Calculated properties

* monoclinic Hg3S2Se [#9], (0 1 0) slab, film thickness 6.3 Å: vdW-DF2 electron affinity (EA) 4.33 eV
* Zr2ZnO [Cmcm]: optB88-vdW average DOS within approximately ±0.4 eV of the Fermi level 0.531 states/eV per atom
* tetragonal LaYP2 [#123], neutral V_P defect (next to 2 La and 4 Y), 32-atom supercell, referenced to the pure elements: PET-OMat-S (machine-learned potential) ΔEf 2.66 eV
* tetragonal Nb4CuSi [#124], Pd_Cu defect, 1 of 8 replaced: PET-OMat-S (machine-learned potential) substitution energy -0.39 eV
* orthorhombic ordered ZnS0.25Te0.75 [#38], neutral V_S defect, 32-atom supercell, referenced to the pure elements: r2SCAN+D4 (remark: doubtful: it includes the strain energy of another functional's geometry) ΔEf 4.08 eV
* tetragonal WCrB2 [#109], (1 0 0) slab, film thickness 6.0 Å: DFT-HSE06 workfunction 4.65 eV
* B2 NiAl [Pm-3m]: r2SCAN+rVV10+SOC average DOS within approximately ±0.4 eV of the Fermi level 0.434 states/eV per atom
* tetragonal In4Sn [#125], (1 0 0) slab, film thickness 12.9 Å: DFT-HSE06 (remark: doubtful) average DOS within approximately ±0.2 eV of the Fermi level 0.435 states/eV per atom
* tetragonal Fe5Co3 [#139]: DFT-PBEsol average DOS within approximately ±0.2 eV of the Fermi level 0.475 states/eV per atom, near-EF spin polarization -32.76 %, largest on-site spin moment 2.708 μ_B
* triclinic Ag6Ga4Al2Se9S3 [#1]: PET-OMat-S+D3(BJ) (machine-learned potential) bulk modulus B0 43 GPa
* Au [Im-3m], (311) surface, 12.2 Å film: DFT-HSE06 calculated E_gap 0.00 eV [experimental value: bulk Au (phase not stated): band gap = 0 eV (a metal, no gap)]
* cubic Cs2RbFeF6 [#225], (1 1 0) slab, film thickness 6.5 Å: DFT (LDA) net spin moment 0.50 μ_B/atom
* tetragonal GdRuSi [#129], (1 0 0) slab, film thickness 10.4 Å: DFT (LDA) (remark: doubtful: it includes the strain energy of another functional's geometry) surface energy σ 1.82 J m-2
* tetragonal ZrTi3PdAu [#139]: DFT-PBEsol average DOS within approximately ±0.4 eV of the Fermi level 0.890 states/eV per atom, largest normal-mode wavenumber at the simulation cell's Brillouin-zone center 281.7 cm-1, ΔE_mix vs. P4/mmm Zr4PdAu and P4/mmm Ti4PdAu 32.99 meV/atom
* monoclinic SrCuInSe3 [#11], (0 1 0) slab, film thickness 8.1 Å: DFT-r2SCAN ionization energy 5.19 eV
* Ba5InAl5 [P-6m2], Cd substituting for Al (4-fold site), 1 in 15: DFT-r2SCAN (remark: doubtful: the cells may differ in a second way, such as a distortion that only some of them made, so their differences needn't come from the stated change) cell length a 6.163 Å, lattice constant c 11.23 Å, average of the 4 shortest interatomic distances from the doping site 2.764 Å, ΔV_atom/V_atom 1.577 %
* SnGe3 [Pmm2], (110) surface, 10.6 Å film, hydrogen-capped: EV93 electron affinity (EA) 3.16 eV
* Pb6SSe2Te3 [P3m1], In substituting for Pb (site 1 of 6), 1 in 18: DFT (LDA) (remark: doubtful: it includes the strain energy of another functional's geometry) substitution energy 0.58 eV
* RhPtSi [F-43m], Ir substituting for Pt, 1 in 8: DFT-HSE06 substitution energy 0.54 eV
* In2W3O12 [Pbcn], (100) surface, 13.5 Å film: AM05 surface energy σ 0.34 J m-2
* ScHfMn4 [F-43m], V substituting for Mn, 1 in 16: DFT-PBEsol average DOS within approximately ±0.4 eV of the Fermi level 1.165 states/eV per atom, net spin magnetic moment per cell 4.976 μ_B, largest on-site spin moment 0.524 μ_B
* tetragonal K2HgGeSe4 [#121], (1 0 0) slab, film thickness 4.0 Å: DFT-HSE06 surface energy σ 0.20 J m-2
* tetragonal CaIr2SiGe [#107], (1 0 0) slab, film thickness 8.2 Å: DFT (LDA) workfunction 4.48 eV
* WC-type NbN, Cu_Nb defect, 1 of 18 replaced: DFT-PBEsol substitution energy 3.91 eV